First-principles data

With DFT-r2SCAN, we obtain for orthorhombic Na2SiS3 (Cmc21) an average volume per atom of 23.9 Å³/atom. With DFT-r2SCAN, we obtain for tetragonal Hf4MnZn3 (P4/mmm) an average volume per atom of 17.2 Å³/atom. With DFT-HSE06, we obtain for orthorhombic BaAg2SiS4 (I222) a minimum direct CB1–CB2 splitting near the CBM (HSE06, up to 5 eV) of 1.37 eV. Calculations on cubic HgMn2Te4 (Fd-3m) with DFT-r2SCAN yield an energy width of the hyperbolic regime of 0.00 eV, a metric chroma (C*) of 7, a perceptual lightness L* of 66, an a* value of -7, a colour coordinate b* of 2 and a lowest principal plasma energy of 2.43 eV. Calculations on triclinic Pr2MoB2O9 (P-1) with r2SCAN+rVV10 yield a bulk modulus B_0 of 90 GPa. In experiments on AgVO3 (orthorhombic), the density is 5200 kg/m³. With DFT-HSE06, we obtain for beta-AgVO3 (Cm) a computed E_g (direct) of 3.40 eV, a mass per unit volume of 4.95 g cm⁻³ and a ΔE vs. competing phases of 28 meV atom⁻¹. Calculations on the (101) surface of SnS2O6F2 (P21/c) with r2SCAN+rVV10 yield a surface formation energy of 0.27 J m⁻². With isotropic Eliashberg theory in r2SCAN, we obtain for GaTi3N2 (P63/mmc) a r2SCAN-based isotropic Migdal–Eliashberg critical temperature corrected for spin-orbit interaction where applicable of 5.3 K.